DFT results

PBE0-D3(BJ)//ωB97X-D3(BJ) predicts that the protonolysis reaction TiF₄ + (CH₃)₂NNH₂ → Ti(CH₃N(CH₃)NH)F₃ + HF in the gas phase (remark: the same calculation in ωB97M-V missed its lab check on transition metals' reaction enthalpies) has a reaction enthalpy at 298 K of 32.9 kJ/mol.
PBE0-D3(BJ)//ωB97X-D3(BJ) predicts that the gas-phase ligand exchange TiF4 + BCl3 → TiClF3 + BCl2F (remark: not checked against measurements) has a reaction enthalpy at 298 K of -31.4 kJ/mol.
PBE0-D3(BJ)//ωB97X-D3(BJ) predicts that the vapor-phase exchange reaction of HfCl₄ with SiH₃N(CH₃)₂ yielding Hf(N(CH₃)₂)Cl₃ and SiH₃Cl (remark: not checked against measurements) has a reaction enthalpy at 298 K of 20.9 kJ/mol.
r²SCAN-D4//ωB97X-D3(BJ) gives the gas-phase reaction Ru(C2H5)Cp(CO)2 + SiH(NH2)3 → RuHCp(CO)2 + Si(NH2)3(CH2CH3) (second reactant: a molecular model of a hydride on nitride; surface modeled: silicon nitride) (remark: not checked against measurements) a reaction enthalpy at 298 K of -67.1 kJ/mol.
PBE0-D3(BJ) predicts that the gas-phase reaction OCHCHCO → CHCHO + CO (remark: not checked against measurements; a species has a lower, rearranged form) has a reaction enthalpy at 298 K of 343.0 kJ/mol and a reaction entropy at 298 K and 1 bar of 162 J/(mol K).
ωB97M(2)//PBE0-D3(BJ) gives the gas-phase reaction Co(CH2CHCH2)(CO)3 → Co(CO)3 + CH2CHCH2 (remark: not checked against measurements; far from the other functionals) a reaction enthalpy at 298 K of 382.3 kJ/mol.
rev-vdW-DF2//PBE0-D3(BJ) gives the gas-phase reaction cyclo[C(CH3)(SiCl3)CHCHCHCH] → cyclo[C(CH2)CHCHCHCH] + SiHCl3 (remark: not checked against measurements) a reaction enthalpy at 298 K of 120.2 kJ/mol.
CCSD(T)//PBE0-D3(BJ) gives the gas-phase reaction Nb(OEt)5 + SiH4 → NbH(OEt)4 + SiH3(OEt) (remark: not checked against measurements) a reaction enthalpy at 298 K of 40.7 kJ/mol.
r²SCAN-D4//PBE0-D3(BJ) predicts that the gas-phase reaction WO2Br2 + SiH4 → WO2HBr + SiH3Br (remark: not checked against measurements) has a reaction enthalpy at 298 K of 57.3 kJ/mol.
ωB97M-V//ωB97X-D3(BJ) predicts that the gas-phase reaction H2O + Si(NH2)4 → NH3 + Si(OH)(NH2)3 (second reactant: a molecular model of an amino group; surface modeled: silicon nitride) (remark: not checked against measurements) has a reaction enthalpy at 298 K of -44.4 kJ/mol, a Gibbs energy of reaction at 100 °C and 1 bar of -52.2 kJ/mol, a Gibbs energy of reaction at 200 °C and 1 bar of -54.2 kJ/mol, a Gibbs energy of reaction at 300 °C and 1 bar of -56.1 kJ/mol and a Gibbs energy of reaction at 400 °C and 1 bar of -57.9 kJ/mol.
r²SCAN-D4//PBE0-D3(BJ) predicts that the gas-phase reaction IrBr3 + H2 → IrHBr2 + HBr (remark: not checked against measurements; a ground state's spin is unsure) has a reaction enthalpy at 298 K of 6.3 kJ/mol.
RPBE//PBE0-D3(BJ) gives the gas-phase reaction Al(CH3CH(CH2)CH3)2(acac) → Al(CH3C(O)CHC(CH2)O)(CH3CH(CH2)CH3) + CH3CH(CH3)CH3 (acac: acetylacetonate) (remark: not checked against measurements) a reaction enthalpy at 298 K of 54.5 kJ/mol.
r²SCAN-D4//PBE0-D3(BJ) predicts that the gas-phase reaction Zr(nBu)(NMe2)3 → ZrH(NMe2)3 + C4H8 (C4H8: 1-butene) (remark: not checked against measurements) has a reaction enthalpy at 298 K of 111.9 kJ/mol.
r²SCAN-D4//PBE0-D3(BJ) predicts that the gas-phase reaction WO2Br2 → WO2Br + Br (remark: not checked against measurements) has a reaction enthalpy at 298 K of 392.7 kJ/mol.
r²SCAN-D4//ωB97X-D3(BJ) predicts that the ligand-exchange pathway from BCl₃ + SiH₂Cl₂ to BHCl₂ + SiHCl₃ in the gas phase (remark: not checked against measurements) has a reaction enthalpy at 298 K of -19.1 kJ/mol.
r²SCAN-D4//PBE0-D3(BJ) predicts that the gas-phase reaction SiCl3N(C(CH3)(NCH(CH3)2))(CH(CH3)2) → SiCl3NHCH(CH3)2 + CH3CH(CH3)NCCH2 (remark: not checked against measurements) has a reaction enthalpy at 298 K of 134.1 kJ/mol.
ωB97M(2)//PBE0-D3(BJ) gives the gas-phase reaction Zr(NHiPr)(NMe2)3 → Zr(NH2)(NMe2)3 + propene (remark: not checked against measurements) a reaction enthalpy at 298 K of 72.7 kJ/mol.
ωB97M-V//ωB97X-D3(BJ) predicts that the gas-phase protolysis Si(CH3)3(N(CH3)2) + HCl → SiCl(CH3)2(N(CH3)2) + CH4 has a reaction enthalpy at 298 K of -122.7 kJ/mol, a Gibbs energy of reaction at 100 °C and 1 bar of -119.4 kJ/mol, a Gibbs energy of reaction at 200 °C and 1 bar of -118.2 kJ/mol, a Gibbs energy of reaction at 300 °C and 1 bar of -116.8 kJ/mol and a Gibbs energy of reaction at 400 °C and 1 bar of -115.3 kJ/mol.
ωB97M(2)//PBE0-D3(BJ) predicts that the gas-phase reaction SiHMe(OEt)2 + H2O → SiHMe(OH)(OEt) + EtOH (remark: not checked against measurements) has a reaction enthalpy at 298 K of 4.9 kJ/mol.
ωB97M-V//PBE0-D3(BJ) gives the gas-phase reaction CH3CH2CH3 → C2H5 + CH3 a reaction enthalpy at 298 K of 373.0 kJ/mol.
rev-vdW-DF2//PBE0-D3(BJ) predicts that the gas-phase reaction BH2N(C(CH3)(NCH3))(CH3) → BHN(C(CH3)(NCH3))(CH3) + H (remark: not checked against measurements) has a reaction enthalpy at 298 K of 356.0 kJ/mol.
r²SCAN-D4//ωB97X-D3(BJ) predicts that the gas-phase reaction MoOF4 + Si(OCH3)(OSiH3)3 → MoO(OSi(OSiH3)3)F3 + CH3F (second reactant: a molecular model of a methoxy group; surface modeled: silica) (remark: not checked against measurements; the new group bends back onto the metal, which a surface may not allow) has a reaction enthalpy at 298 K of -9.1 kJ/mol.
PBE0-D3(BJ) gives the gas-phase reaction Zr(MeCp)2Me(OMe) + NH3 → Zr(MeCp)2(NH2)(OMe) + CH4 (remark: not checked against measurements) a reaction enthalpy at 298 K of -85.0 kJ/mol and a reaction entropy at 298 K and 1 bar of -11 J/(mol K).
ωB97M-V//PBE0-D3(BJ) gives the gas-phase reaction MoBr5 + NH3 → MoBr4(NH2) + HBr (remark: not checked against measurements) a reaction enthalpy at 298 K of -7.1 kJ/mol, a Gibbs energy of reaction at 298 K and 1 bar of -5 kJ/mol, a Gibbs energy of reaction at 500 K and 1 bar of -4 kJ/mol and a Gibbs energy of reaction at 700 K and 1 bar of -4 kJ/mol.